Task: estimate the r²SCAN result for ordered In0.25Al0.25Ga0.5As in Amm2.
Answer: enthalpy of mixing ΔH_mix from the Amm2 end members InAl3As4 and InGa3As4 2.908 meV atom⁻¹